According to PBEsol on HSE06 geometries, the H–N complex (Hᵢ–Nᵢ) in 4H-SiC in P6₃mc, #186 (polytype 4H, defect charge +1, total spin 1/2, point group close to Cs) has a total spin-up minus spin-down population of the C atoms of 0.45 electrons, a total spin-up minus spin-down population of the H atoms of 0.01 electrons, a total spin-up minus spin-down population of the N atoms of 0.36 electrons and a total spin-up minus spin-down population of the Si atoms of 0.18 electrons.